First-principles data

Task: estimate the r²SCAN result for tetragonal BeCdSe2 in P-4m2, #115 (on the lattice of BeZnSe2) (remark: without LO-TO splitting).
Answer: maximum zone-center phonon frequency (no LO-TO splitting) 536 cm^-1

Task: estimate the LDA result for RbIrSe2 in P-3m1 (remark: without LO-TO splitting).
Answer: maximum zone-center phonon frequency (no LO-TO splitting) 225 cm^-1